Calculations on monoclinic CaMo3B4O12 in C2, No. 5 with r2SCAN+U yield a √⟨u_a²⟩ of B at 298 K of 0.075 Å, an rms displacement of B along the b axis at 298 K of 0.068 Å, an rms vibrational amplitude of boron in the c direction at 298 K of 0.070 Å, a √⟨u_a²⟩ of O at 298 K of 0.090 Å, an rms displacement of O along the b axis at 298 K of 0.081 Å and an rms vibrational amplitude of oxygen in the c direction at 298 K of 0.086 Å.
With r2SCAN+U, we obtain for RbFe(SO4)2 in P-3 (at 300 K) a median mean free path of heat carriers of 5.7 nm and a median relaxation time τ of the heat carriers of 2.5 ps.
Calculations on tetragonal IrMnBaP2 in I-4m2, No. 119 with r2SCAN + spin-orbit coupling yield an orbital contribution to the Mn magnetic moment with spins oriented along the c axis of -0.015 μB and a Mn orbital magnetic moment (spin quantization axis along [1 −1 0]) of 0.054 μB.
With r2SCAN meta-GGA, we obtain for rhombohedral Cu3Pt2 in R-3m, No. 166 an electric field gradient V_zz at Pt of 4.02 ×10²¹ V/m² and a η_Q(Pt) of 0.00.